rMS-RPBEl predicts that the (100) surface of Hf2TaSi2 (P4/mbm) (6.8 Å film) (remark: doubtful: it includes the strain energy of another functional's geometry) has a γ_surf of 2.7 J m-2.